When BaAuFeAs2 in F222 is calculated with GGA-PBE, the heat of formation is -0.5 eV per atom.
When beta-LaSc₃B₄O₁₂ is calculated with GGA-PBE, the heat of formation is -3.1 eV per atom.
When Hf₃W₃Ga₂ in R32, #155 (+1% biaxial strain in the (0001) plane) is calculated with PET-OMat-S (machine-learned potential), the strain energy is 1.476 meV per atom and the average in-plane stress (tensile positive) is 1.442 GPa.
When MoSSe in P3̄m1, #164 (-3% biaxial strain in the (0001) plane) is calculated with MACE-MPA-0+D3(BJ) (machine-learned potential), the strain energy is 32.98 meV per atom and the average in-plane stress (tensile positive) is -9.767 GPa.
When ordered Sn₁.₅Ge₀.₅SiN₄ in Imm2, #44 (-1.6% biaxial strain in the (010) plane) is calculated with PET-OMAD-S (machine-learned potential), the strain energy is 9.080 meV per atom and the average in-plane stress (tensile positive) is -8.127 GPa.
When NbRuCN in P3m1, #156 is calculated with GGA-PBEsol, the atomic volume is 10 Å^3/atom.
We ran HSE06@PBE on KBiHf2O6 in Fm-3m and found that its calculated VBM–CBM gap is 2.3 eV.
We ran GFN1-xTB (tight binding) on SiC in P6̄m2, #187 and found that its wavenumber of the lowest-lying optical phonon at the Brillouin zone centre (negative if imaginary) is 13.32 1/cm.
We ran GGA-PBE on BiInO2Se in I4mm and found that its heat of formation is -1.0 eV per atom.
We ran GGA-PBEsol on Cs₂PbGeI₆ in Fm3̄m, #225 (+3% biaxial strain in the (001) plane, other dimensions held) and found that its average distance from each atom to its closest neighbor is 3.257 Å, its minimum first-shell distance around I is 2.918 Å and its longest I bond length in the first coordination shell is 3.217 Å.
When BaB₆ in Pm3̄m, #221 (+3% biaxial strain in the (111) plane, other dimensions held) is calculated with PET-OMat-S (machine-learned potential), the wavenumber of the lowest-lying optical phonon at the Brillouin zone centre (negative if imaginary) is 147.3 1/cm.
We ran MACE-MPA-0 (machine-learned potential) on MnPdAgIn in F4̄3m, #216 (remark: without LO-TO splitting) and found that its highest phonon wavenumber at q = 0 (without LO–TO splitting) is 154 1/cm.
When antiperovskite Ca₃SnO (+0.75% uniaxial strain along [001]) is calculated with CHGNet 0.3.0+D3(BJ) (machine-learned potential), the wavenumber of the lowest-lying optical phonon at the Brillouin zone centre (negative if imaginary) is -162.8 1/cm.
When Ag₃Cu₃Sn₂ in P6̄m2, #187 is calculated with MACE-MPA-0 (machine-learned potential), the heat of formation is 0.1 eV per atom.
When Y6InGaN8 in C2/m (-1.6% uniaxial strain along [010]) is calculated with MACE-MPA-0 (machine-learned potential), the atomic volume is 14 Å^3/atom.
When Sr₂SnZrO₆ in P4/mmm, #123 (at 12 GPa) is calculated with CHGNet 0.3.0+D3(BJ) (machine-learned potential), the atomic volume is 13 Å^3/atom.
We ran PET-OMAD-S (machine-learned potential) on Si₂GeO₆ in C222, #21 and found that its atomic volume is 15 Å^3/atom.
When Y₂Mn₂Se₇ in Fd3̄m, #227 is calculated with r²SCAN (remark: not the ground state), the electronic density of states near the Fermi level (within about 0.4 eV) is 0.274 states/eV per atom, the DOS spin polarization near E_F is 39.55 % and the largest atomic spin magnetic moment is 3.446 μB.
When ordered W₀.₅Mo₀.₅S₃ in P4mm, #99 is calculated with GGA-PBE, the atomic volume is 30 Å^3/atom.
We ran r²SCAN on ordered Ge₀.₇₅Si₀.₂₅O₂ in Cmmm, #65 (+1.5% biaxial strain in the (001) plane, other dimensions held) and found that its average electron effective mass is 0.29 m0.
When Sb2WO6 in Aea2 is calculated with AM05 (remark: doubtful), the average electron effective mass is 1.43 m0.
When ordered In₀.₅Al₀.₅P₀.₅Sb₀.₅ in Pmm2, #25 (-2% uniaxial strain along [001]) is calculated with DFT-LDA, the calculated VBM–CBM gap is 0.3 eV.
When ordered Cd₀.₅Hg₀.₅Co₂O₄ in F4̄3m, #216 is calculated with GGA-PBEsol, the average electron effective mass is 0.75 m0.
When Na₃AuO in Pm3̄m, #221 is calculated with GGA-PBEsol, the directionally averaged hole effective mass (harmonic mean) is 0.612 m0, the modulus of rigidity (Hill average) is 21.77 GPa, the E_Hill is 53.94 GPa, the C11 is 68.77 GPa and the C12 is 17.29 GPa.